First-principles data

Formula & Symmetry & System & Functional & Remark & Result & measured \\
\hline
orthorhombic WSnS$_4$ & Imma & - & DFT-PBEsol & - & lowest Γ-point phonon frequency excluding acoustic modes (imaginary reported as negative) -45.74 cm-1 & - \\
cubic Cu$_4$NH & P-43m & -2.4% biaxial strain in the (001) plane & DFT-PBEsol & - & lowest Γ-point phonon frequency excluding acoustic modes (imaginary reported as negative) 65.94 cm-1 & - \\
orthorhombic W$_2$MoSi$_6$ & C222 & -3% biaxial strain in the (010) plane & DFT-PBEsol & - & lowest Γ-point phonon frequency excluding acoustic modes (imaginary reported as negative) 160.8 cm-1 & - \\
MoSe$_2$ & - & 2D sheet, +1.5% biaxial strain in its plane & Stillinger-Weber (force field) & - & lowest Γ-point phonon frequency excluding acoustic modes (imaginary reported as negative) 166.5 cm-1 & - \\
β-quartz SiO$_2$ & - & +1.5% biaxial strain in the (0001) plane, other dimensions held & Tersoff (force field) & - & lowest Γ-point phonon frequency excluding acoustic modes (imaginary reported as negative) -92.06 cm-1 & - \\
cubic BaPb$_3$ & Pm-3m & on the lattice of CaPb3 & SevenNet-0 (machine-learned potential) & - & lowest Γ-point phonon frequency excluding acoustic modes (imaginary reported as negative) 24.30 cm-1 & - \\
orthorhombic SnSiO$_4$ & Ima2 & - & DFT (LDA) & - & lowest Γ-point phonon frequency excluding acoustic modes (imaginary reported as negative) -140.6 cm-1 & - \\
rhombohedral Ag$_2$Cu$_3$NiSn$_2$ & R3m & - & MACE-MPA-0 (machine-learned potential) & - & lowest Γ-point phonon frequency excluding acoustic modes (imaginary reported as negative) 32.76 cm-1 & - \\
MgCuF4 & Cmmm & - & PET-OMat-S (machine-learned potential) & - & lowest Γ-point phonon frequency excluding acoustic modes (imaginary reported as negative) -202.0 cm-1 & - \\
tetragonal LaAl$_4$ & I4/mmm & - & PET-OMat-S (machine-learned potential) & - & lowest Γ-point phonon frequency excluding acoustic modes (imaginary reported as negative) 101.9 cm-1 & - \\
orthorhombic HfSnO$_4$ & Cmmm & +0.8% biaxial strain in the (001) plane & CHGNet 0.3.0+D3(BJ) (machine-learned potential) & - & lowest Γ-point phonon frequency excluding acoustic modes (imaginary reported as negative) 96.98 cm-1 & - \\
tetragonal Mg$_2$SO & P4/mmm & -1% biaxial strain in the (001) plane & DFT-PBEsol & - & lowest Γ-point phonon frequency excluding acoustic modes (imaginary reported as negative) -207.0 cm-1; average ε$_∞$ 4.567 & - \\
cubic TiTaMoAl & F-43m & - & PET-OMat-S (machine-learned potential) & - & lowest Γ-point phonon frequency excluding acoustic modes (imaginary reported as negative) 143.5 cm-1 & - \\
orthorhombic InAlPSb & Pmm2 & +2.4% uniaxial strain along [001], other dimensions held & DFT-PBEsol & - & lowest Γ-point phonon frequency excluding acoustic modes (imaginary reported as negative) 64.91 cm-1 & - \\
B1 NbC & - & +2.25% biaxial strain in the (001) plane & DFT-PBE & - & lowest Γ-point phonon frequency excluding acoustic modes (imaginary reported as negative) 449.1 cm-1 & - \\
hexagonal WMo$_3$Se$_8$ & P-6m2 & +4.5% shear strain between [0001] and [11-20] & PBE+D3(BJ) & - & lowest Γ-point phonon frequency excluding acoustic modes (imaginary reported as negative) 12.65 cm-1; average ε$_∞$ 14.05; n$_∞$ (orientational average) 3.748 & - \\
orthorhombic AgAuS & Cmcm & - & PBEsol+D3 & - & lowest Γ-point phonon frequency excluding acoustic modes (imaginary reported as negative) 27.62 cm-1 & - \\
tetragonal Al$_2$Sn & I4/mmm & - & rev-vdW-DF2 & doubtful: it relaxed to a cell whose proportions differ from the given one's by over 8% & lowest Γ-point phonon frequency excluding acoustic modes (imaginary reported as negative) -35.64 cm-1 & - \\
cubic Sn$_5$C$_3$ & P-43m & - & DFT (LDA) & - & lowest Γ-point phonon frequency excluding acoustic modes (imaginary reported as negative) 85.94 cm-1 & - \\
tetragonal PbTiO$_3$ & P4mm & - & DFT-PBEsol & - & lowest Γ-point phonon frequency excluding acoustic modes (imaginary reported as negative) 89.39 cm-1; average ε$_∞$ 7.188 & electronic permittivity = 7 (300 K) \\
hexagonal RbPb$_2$PBr$_2$ & P-6m2 & -1% biaxial strain in the (0001) plane & PET-MAD-S 1.6 (machine-learned potential) & - & lowest Γ-point phonon frequency excluding acoustic modes (imaginary reported as negative) 33.86 cm-1 & - \\
elpasolite BiNaCs2F6 & - & on the lattice of Cs2NaYF6 & PET-MAD-S 1.6 (machine-learned potential) & - & lowest Γ-point phonon frequency excluding acoustic modes (imaginary reported as negative) 65.15 cm-1 & - \\
rhombohedral Hf$_2$Ti$_3$O$_{10}$ & R-3m & - & SevenNet-l3i5 (machine-learned potential) & - & lowest Γ-point phonon frequency excluding acoustic modes (imaginary reported as negative) -130.7 cm-1 & - \\
hexagonal CoPd & P-6m2 & +0.75% uniaxial strain along [0001] & MACE-MPA-0 (machine-learned potential) & - & lowest Γ-point phonon frequency excluding acoustic modes (imaginary reported as negative) 121.7 cm-1 & - \\
tetragonal SrCaZr$_2$O$_6$ & I-42m & - & MACE-MPA-0 (machine-learned potential) & - & lowest Γ-point phonon frequency excluding acoustic modes (imaginary reported as negative) -134.8 cm-1 & - \\
cubic CoGe & - & at 4 GPa & DFT-PBEsol & - & lowest Γ-point phonon frequency excluding acoustic modes (imaginary reported as negative) 148.0 cm-1 & - \\
tetragonal HfO$_2$ & - & - & DFT (LDA) & - & lowest Γ-point phonon frequency excluding acoustic modes (imaginary reported as negative) 109.3 cm-1; average ε$_∞$ 5.170; n$_∞$ (orientational average) 2.274 & HfO2 (phase not stated): electronic permittivity = 4 (refractive index squared), refractive index = 1.95 (infrared) \\
trigonal CSi$_3$ & P3m1 & -0.5% uniaxial strain along [0001] & DFT-PBE & - & lowest Γ-point phonon frequency excluding acoustic modes (imaginary reported as negative) 133.5 cm-1 & - \\
hexagonal VTaC$_2$ & P-6m2 & - & DFT-PBEsol & - & lowest Γ-point phonon frequency excluding acoustic modes (imaginary reported as negative) 187.8 cm-1 & - \\
monoclinic Na$_4$AuCuP$_2$ & C2/m & - & DFT-PBE & - & lowest Γ-point phonon frequency excluding acoustic modes (imaginary reported as negative) 72.38 cm-1 & - \\
tetragonal K$_2$ZrMoO$_6$ & P4/mmm & - & PET-OMat-S (machine-learned potential) & - & lowest Γ-point phonon frequency excluding acoustic modes (imaginary reported as negative) -294.7 cm-1 & - \\
monoclinic Na$_2$CoSnO$_4$ & C2/m & - & PET-OMat-S (machine-learned potential) & - & lowest Γ-point phonon frequency excluding acoustic modes (imaginary reported as negative) 147.0 cm-1 & - \\